Simulation summary

Formula & Space group & Case & Theory & Remark & Result \\
\hline
SiSn & P4_322, No. 95 & - & HSE06 & - & calculated band gap 0.57 eV \\
GdPt2Ge2(100) surface & P4/nmm, No. 129 & thickness t = 4.3 Å & HSE06 & - & work function φ 3.94 eV \\
CsRbAg6Te4 & C2/m, No. 12 & - & MACE-MPA-0 (machine-learned potential) & - & shear sound speed (polycrystalline) 1.145 km s⁻¹; θ_D^el 111.7 K \\
YRh4Ga6 & P-6m2 & Co substituting for Rh (10-fold site), 1 in 12 & optPBE-vdW & doubtful: it includes the strain energy of another functional's geometry & energy of substitution 0.95 eV \\